With r2SCAN+SOC, we obtain for In₂GaAl₂N₅ (space group R3m) (remark: doubtful: it includes the strain energy of another functional's geometry) an enthalpy of formation of -0.70 eV per atom. Calculations on IrAg2Cu3 (space group P2/m) with PBEsol yield an enthalpy of formation of 0.18 eV per atom. Calculations on LaIrGa₃ (space group I4mm) with r²SCAN yield an enthalpy of formation of -0.74 eV per atom. Calculations on Ca₃Mg (space group P6̄m2) with HSE06 yield an enthalpy of formation of 0.05 eV per atom.